Calculated properties

We ran PBEsol+D3(BJ) on Au2CdGeSe4 [Amm2] and found that its N(E) within ~0.2 eV of EF is 0.433 states/eV per atom.
We ran HSE06 on Nb2CoNiSi2 [R-3m] and found that its N(E) within ~0.2 eV of EF is 0.376 states/eV per atom.
When TaNbS4 [P-3m1] is calculated with HSE06+D3(BJ), the computed VBM–CBM gap is 0.00 eV.
When monoclinic Cu2SiS3 (+3% biaxial strain in the (001) plane) is calculated with r2SCAN, the conduction-band effective mass is 0.24 m0.
When cubic barium disilicide (at 3 GPa) is calculated with HSE06, the unit cell dimension a is 6.607 Å, the ρ_calc is 4.455 g/cm3, the ⟨dNN⟩ is 2.712 Å, the minimum distance from Ba to its nearest neighbors is 3.324 Å, the maximum first-shell Ba–neighbour separation r_max is 3.357 Å and the volume strain εV is -4.557 %. Measurements on BaSi2 (cubic SrSi2 type, P4332) at ambient pressure find a = 6.715 Å (metastable phase). Measurements on BaSi2 (orthorhombic BaSi2 type, Pnma) at ambient pressure find a density of 3.68 g/cm³.
When Pd2Pb [P6_3/mmc] (+1% biaxial strain in the (0001) plane) is calculated with PBEsol, the atomic volume is 17.7 A^3/atom.
We ran PBEsol on FeCo8 [I4/mmm] (+1% uniaxial strain along [110]) and found that its net magnetization is 1.71 μB/atom.
When Cr3Si-type Nb3Pt (-3% biaxial strain in the (110) plane) is calculated with r2SCAN+SOC, the computed VBM–CBM gap is 0.00 eV. In the lab, unstrained Nb3Pt (A15, Pm-3n) shows a band gap of 0 eV (a metal, no gap).
We ran PBEsol on Zr4SnC2Sb [P-6m2] and found that its heat of formation is -0.89 eV per atom.
When Na3TeF [Pm-3m] is calculated with LMBJ, the conduction-band effective mass is 0.36 m0.
When MgInSnAs [P4mm] is calculated with WC, the N(E) within ~0.2 eV of EF is 0.452 states/eV per atom.
We ran optB88-vdW on minium (lead(II,IV) oxide) and found that its conduction-band effective mass is 0.35 m0.
When Mg3Pt2Cd2 [R-3m] (on the lattice of Mg3Pt2In2) is calculated with rSCAN, the N(E) within ~0.2 eV of EF is 0.345 states/eV per atom.
We ran rev-vdW-DF2 on SnGeS2Se2 [Cm] (+1% biaxial strain in the (100) plane) and found that its computed VBM–CBM gap is 0.31 eV.
When Hf2ZrNi4Si4 [Immm] is calculated with PBEsol, the bulk modulus is 189 GPa.
We ran LDA on B-tantala (+2% biaxial strain in the (100) plane) and found that its computed VBM–CBM gap is 2.96 eV. Measurements on unstrained Ta2O5 (phase not stated) find a band gap of 3.9 eV.
We ran HSE06 on ZrHg2Sb [I-4m2] (-2.4% biaxial strain in the (001) plane, other dimensions held) and found that its N(E) within ~0.2 eV of EF is 0.343 states/eV per atom, its average Fermi velocity is 6.199 10⁵ m/s, its strain-induced change in total energy is 19.28 meV atom⁻¹ and its mean in-plane normal stress in the tension-positive convention is -6.035 GPa.
We ran rev-vdW-DF2 on Hf3SnSe7Te [P3m1] (+1.6% biaxial strain in the (0001) plane) and found that its atomic volume is 26.6 A^3/atom.
When Rh3Ni3Ag2Al8 [P4/mmm] (on the lattice of Rh3Ni3Cu2Al8) is calculated with SCAN, the computed VBM–CBM gap is 0.00 eV.
We ran HSE06+D3(BJ) on arsenic(III) chloride [P2_1/c] (at 8 GPa) and found that its computed direct band gap is 3.886 eV and its mh* (harmonic average over directions) is 1.962 m0.
When TlCuO [P2_1/m] is calculated with r2SCAN (remark: doubtful), the b lattice parameter is 6.412 Å.
We ran PBEsol on NbAl2 [P6_422] and found that its computed VBM–CBM gap is 0.00 eV.
When BiAs7O12 [P1] is calculated with TASK, the computed direct band gap is 3.594 eV.
When cadmium nitride [C2/m] is calculated with HSE06, the computed VBM–CBM gap is 0.00 eV.